GGA-PBEsol gives InCu (space group P4/mmm, tetragonal) (in the AgIn lattice) a D(E) averaged from about 0.2 eV below to about 0.2 eV above E$_{F}$ of 0.393 states/eV per atom and an average Fermi velocity of 11.20 10⁵ m/s. r²SCAN gives AlTl (space group Cmmm, orthorhombic) a D(E) averaged from about 0.2 eV below to about 0.2 eV above E$_{F}$ of 0.428 states/eV per atom and an average Fermi velocity of 14.24 10⁵ m/s. GGA-PBE predicts that NiAs-type iron telluride has a D(E) averaged from about 0.2 eV below to about 0.2 eV above E$_{F}$ of 0.822 states/eV per atom, an average Fermi velocity of 3.518 10⁵ m/s, a spin polarization P close to the Fermi level of -8.60 % and a largest atomic spin magnetic moment of 1.556 μB. In experiments on FeTe (P4/nmm), the ordered moment is 2 μB (for Fe). GGA-PBEsol predicts that SrCaRu2O6 (space group Amm2) (+0.8% uniaxial strain along [001]) (remark: doubtful: the k-mesh, or the interpolation on it, may be too coarse) has a D(E) averaged from about 0.2 eV below to about 0.2 eV above E$_{F}$ of 0.688 states/eV per atom, a spin polarization P close to the Fermi level of 0.82 % and a largest atomic spin magnetic moment of 0.097 μB. SCAN gives rhombohedral antimony (ε$_{biax}$ = -2% in the (0001) plane) (remark: doubtful) a D(E) averaged from about 0.2 eV below to about 0.2 eV above E$_{F}$ of 0.163 states/eV per atom. revPBE gives L12 Au$_{3}$Pt (space group Pm$\bar{3}$m, cubic) (+1% axial strain in the [111] direction) (remark: doubtful: the k-mesh, or the interpolation on it, may be too coarse) a D(E) averaged from about 0.2 eV below to about 0.2 eV above E$_{F}$ of 0.459 states/eV per atom and an average Fermi velocity of 6.669 10⁵ m/s. GGA-PBEsol predicts that NiAuO$_{2}$ (space group P$\bar{4}$m2, tetragonal) has a D(E) averaged from about 0.2 eV below to about 0.2 eV above E$_{F}$ of 0.652 states/eV per atom. GGA-PBE predicts that ordered Ta$_{0.5}$Nb$_{0.5}$C (space group P3m1, trigonal) (in the TaNbN$_{2}$ lattice) has a D(E) averaged from about 0.2 eV below to about 0.2 eV above E$_{F}$ of 0.637 states/eV per atom. GGA-PBEsol predicts that Nb4AsP3 (space group C2) (-1% biaxial strain in the (010) plane) (remark: doubtful) has a D(E) averaged from about 0.2 eV below to about 0.2 eV above E$_{F}$ of 0.126 states/eV per atom. PW91 gives NbOS (space group Cmmm, orthorhombic) a D(E) averaged from about 0.2 eV below to about 0.2 eV above E$_{F}$ of 0.539 states/eV per atom. LAK predicts that Zr3TiN4 (space group P4/mmm) (+0.75% biaxial strain in the (001) plane) has a D(E) averaged from about 0.2 eV below to about 0.2 eV above E$_{F}$ of 0.373 states/eV per atom. LDA predicts that TaWMoP3 (space group Cm) has a D(E) averaged from about 0.2 eV below to about 0.2 eV above E$_{F}$ of 0.504 states/eV per atom. GGA-PBE predicts that fcc titanium has a D(E) averaged from about 0.2 eV below to about 0.2 eV above E$_{F}$ of 1.718 states/eV per atom, an average Fermi velocity of 3.391 10⁵ m/s, a VRH shear modulus G of 37.71 GPa, a Young's modulus (Voigt–Reuss–Hill average) of 101.3 GPa, a second-order elastic constant C$_{11}$ of 133.3 GPa and a second-order elastic constant C$_{12}$ of 94.80 GPa. In experiments on Ti (α (hcp), P63/mmc), the Young's modulus is 107 GPa (298 K). In experiments on Ti (α, P63/mmc), the shear modulus is 45.6 GPa. LDA gives a nanosheet of VAsI a D(E) averaged from about 0.2 eV below to about 0.2 eV above E$_{F}$ of 1.348 states/eV per atom, a spin polarization P close to the Fermi level of 99.89 % and a largest atomic spin magnetic moment of 1.022 μB. rSCAN gives θ-Ga2Cu (space group P4/mmm) a D(E) averaged from about 0.2 eV below to about 0.2 eV above E$_{F}$ of 0.311 states/eV per atom and an average Fermi velocity of 11.37 10⁵ m/s. optB88-vdW predicts that GeSi$_{3}$C$_{3}$Sn (space group R3m, rhombohedral) (-0.5% axial strain in the [1$\bar{1}$00] direction) has a D(E) averaged from about 0.2 eV below to about 0.2 eV above E$_{F}$ of 0.131 states/eV per atom.